Calculated properties

1. Ca2La2Ru (P4/mmm): optB88-vdW mean atomic volume 35.1 Å³/atom